Computed values

compound  functional  remark  result
ZrTe3 on Si(111)  DFT (r2SCAN)  -  interface energy E$_{int}$ 0.54 J m-2
MgAl$_2$O$_4$(110) [Fd$\bar{3}$m]/Nb(110) [Im$\bar{3}$m]  r²SCAN+rVV10  an idealized interface; this method failed its lab check  reciprocal of the relaxed-ion interface capacitance per unit area -2.6 m²/F; excess equivalent oxide thickness Δt$_{eq}$ with ions relaxed in the field -0.9 Å
crystalline HfTiN$_2$/Al$_2$O$_3$ gate stack, with 7 interfacial O atoms per nm²  DFT (r2SCAN)  a learned potential made the glass; this method failed its lab check  Φ$_m$,eff 5.361 eV
Al0.0625Ga0.9375N/Al0.9375Ga0.0625N on AlN(0001)  HSE06+SOC  this method failed a lab check: barrier for holes  valence band offset E$_v$(Al$_{0.0625}$Ga$_{0.9375}$N) − E$_v$(Al$_{0.9375}$Ga$_{0.0625}$N) 0.806 eV
WSi2 on Si(110), with segregated O  r²SCAN with HSE06 band edges  this method failed its lab check  Φ$_{Bn}$ 0.55 eV; Φ$_{Bp}$ 0.57 eV
W(110) on a PbO(001) substrate  r²SCAN+rVV10 with HSE06 band edges  -  Φ$_{Bn}$ 0.60 eV
AlInP$_2$(112) [P$\bar{4}$m2] [zincblende (110)]/AgScO$_2$(0001) [R$\bar{3}$m]  r²SCAN+rVV10  -  work of separation per unit area 1.68 J m-2; closest atomic contact across the interface 1.80 Å; interface dipole potential step ΔV 2.39 eV
YH$_2$/InP(001) Schottky contact  r²SCAN with HSE06 band edges  this method failed its lab check  Φ$_{Bn}$ 0.07 eV; Φ$_{Bp}$ 1.27 eV
BN(110) (F-43m) with a LiCoO2(10-14) (R-3m) overlayer  r²SCAN+rVV10  -  work of separation per unit area 1.11 J m-2; closest atomic contact across the interface 1.50 Å; interface dipole potential step ΔV -1.43 eV
NiSi/Si(001) Schottky contact, with segregated P  DFT (r2SCAN)  -  interface energy E$_{int}$ 1.23 J m-2
AlF$_3$(01$\bar{1}$2) [R$\bar{3}$c] with a TeO$_2$(100) [P4$_1$2$_1$2] overlayer  r²SCAN+rVV10 with HSE06 band edges  -  valence band offset E$_v$(TeO$_2$) − E$_v$(AlF$_3$) 5.23 eV; conduction band offset E$_c$(TeO$_2$) − E$_c$(AlF$_3$) -1.39 eV
Li/AlGaAs$_2$(110) Schottky contact  r²SCAN with HSE06 band edges  this method failed a lab check: a barrier's change between two contacts on one III–V crystal; this method failed a lab check: a barrier's change between two nitrides or other such compounds on Si or Ge  Φ$_{Bn}$ 0.17 eV; Φ$_{Bp}$ 1.57 eV